{"formula": "the reaction cyclo[CCHCHCHCH]* → CHCHCHCHC* on Al/Cu-terminated θ-CuAl2(101)", "xc": "optB88-vdW//rev-vdW-DF2", "remark": "the same calculation in rev-vdW-DF2 missed its lab check", "activation barrier relative to the adsorbed reactant [eV]": 1.71}
{"formula": "rutile GeO₂", "sg": "#136", "case": "point defect Tc_Ge, net spin 2 μB at charge +1 and 3 μB at charge 0", "xc": "DD-r²SCAN", "remark": "such values missed their lab check", "vertical emission energy for radiative electron capture at charge state +1 [eV]": 2.45, "vertical optical ionization energy, electron to the conduction band, initial charge state 0 [eV]": 4.30, "E_em for hole capture at q = 0 (vertical, if radiative) [eV]": 0.70, "Franck-Condon photoionization energy for hole release from charge +1 [eV]": 2.55}
{"formula": "V₂AlC", "sg": "#194", "case": "point defect Zn_C", "xc": "r2SCAN", "local magnetic moment on Zn [μ_B]": 0, "relaxation volume [Å3]": 14.1, "closest Zn-V contact [Å]": 2.25, "closest Zn-C contact [Å]": 2.90}
{"formula": "precursor complex for the gas-phase RuCl₂(CO)₃ + SiF₂ → Ru(SiClF₂)Cl(CO)₃ insertion", "case": "singlet", "xc": "PW6B95-D3(BJ)//ωB97X-D3(BJ)", "remark": "not checked against measurements", "H − H(separated reactants) at 298 K [kJ mol⁻¹]": -92.0}
{"formula": "three-N-backbonded Ga dangling bond plus SH near the interface between SiO₂ and the polar faces of GaN", "case": "0.6 Å into the GaN from interface 1, the Ga face, (0001), of GaN against SiO2", "xc": "HSE06", "remark": "one site in one model; the passivant also bonds to other atoms; its depth differs with its charge", "spin-only total magnetic moment of the supercell, charge state +2 [μ_B]": 0.00}
{"formula": "MoP", "sg": "P-6m2", "case": "V on Mo's site", "xc": "PBEsol on r²SCAN geometries", "remark": "not checked against measurements", "solution energy of V relative to bulk V and bulk Mo [eV]": -0.33}
{"formula": "Ge–O bond cleavage in GeH(SiH₃)₂-OH (a cluster model of SiGe) by H₃PO₄ in aqueous solution", "case": "3 further explicit waters, etchant at 1 mol/L, associative path", "xc": "LC-ωPBE-D3(BJ)/SMD//B3LYP-D4", "remark": "this method missed its lab check", "free energy of the pre-reaction complex with respect to the isolated reactants at 25 °C [kJ mol⁻¹]": 15.0, "ΔG_TS1 referenced to the separate reactants (Ge–O bond making and H transfer, T = 25 °C) [kJ mol⁻¹]": 39.4, "ΔG of the adduct intermediate with respect to the separate reactants at 25 °C [kJ mol⁻¹]": 8.3, "G(product complex) − G(separated reactants) at 25 °C [kJ mol⁻¹]": -2.9}
{"formula": "O dangling bond (backed by three Hf) with added H near the interface of amorphous HfO2 on monolayer WS2", "case": "1.5 Å into the amorphous HfO2 from interface 2", "xc": "HSE06+D3(BJ)", "remark": "one site in one model", "spin-only total magnetic moment of the supercell, charge state 0 [μ_B]": 0.00}